Simulation summary

FeSi-type RuSi [#198], interstitial iron; HSE06 hybrid DFT (remark: this charge state isn't settled); distance from the Fe atom to its nearest neighbour, Si (charge +1): 2.08 Å; distance from the Fe atom to its nearest neighbour, Si (charge 0): 2.09 Å; distance from the Fe atom to its nearest neighbour, Si (charge -1): 2.10 Å; distance from the Fe atom to its nearest neighbour, Si (charge -3): 2.11 Å
zinc-blende SiC, platinum atom occupying a silicon lattice site, N_defect = 1e20 cm^-3, charge state +2, free-carrier scattering omitted; PBEsol (partly with r2SCAN force constants) + T-matrix and Boltzmann transport (remark: the same calculation in r2SCAN missed its lab check on dopants that give free carriers; the defect's scattering is probably a little low; from a small supercell, whose images affect the defect strongly); lattice thermal conductivity at 300 K (with only the defect's force-constant change): 316 W/(m K)
reaction IrCl(CO)2(g) + e⁻ → IrCl(CO)⁻(g) + CO(g); CCSD(T)//ωB97X-D3(BJ) (remark: not checked against measurements); thermochemical threshold energy at 0 K: -0.82 eV
Rh [Fm-3m], free-standing 0.63 nm diameter [110] nanowire, 6 atoms per repeat, 300 K, current along the wire; RPBE on rescaled r2SCAN geometries (remark: not checked against measurements; functionals differ widely on its moments); ballistic conductance (Fermi level shifted by -0.2 eV): 7.77 G₀; ballistic conductance (Fermi level shifted by -0.1 eV): 6.82 G₀; ballistic conductance (Fermi level shifted by +0.1 eV): 6.09 G₀; ballistic conductance (Fermi level shifted by +0.2 eV): 5.94 G₀
an extra Li atom in amorphous sp²-bonded BN, charge +1, mean over cells; r2SCAN meta-GGA (remark: the glass is a bond-switching model); Bader charge of Li (at the start of migration): 0.91 e; net spin moment (at the start of migration): 0 μB; distance from Li to its nearest atom (at the start of migration): 2.00 Å; strain energy of the glass (at the start of migration): -0.62 eV
BN [F-43m], Ti on B's site, charge +1; HSE06 (partly with r2SCAN force constants) + T-matrix (remark: not checked against measurements; the defect's scattering is probably a little low; a weak resonance can come from the cell's size; from a small supercell, whose images affect the defect strongly); resonant phonon-scattering frequency: 6.6 THz
one Cr atom on free-standing monolayer 1H-WS2 with one W vacancy; HSE06+rVV10 on r2SCAN+rVV10 geometries (remark: the same calculation in r2SCAN+rVV10 missed its lab check); binding energy (at its deepest site, against the free atom, positive if bound): 9.27 eV; energy relative to an adatom on the pristine sheet (at its deepest site): -8.44 eV
a-In–Ga–Zn–O with cation ratio In:Ga:Zn = 1:1:2, O atom (bonded to 2 In and 2 Zn; 3.26 Å from the defect) at interstitial H (charge -1; as H on metal; nearest metals Ga at 1.6 Å, Zn at 1.9 Å, Zn at 2.3 Å, In at 3.0 Å and Zn at 3.2 Å); LAK on r2SCAN geometries (remark: such values missed their lab check; a learned potential made the glass; usually not the lowest form at this charge; includes a lasting rearrangement of the glass); quadrupole coupling C_Q of ¹⁷O: 2.21 MHz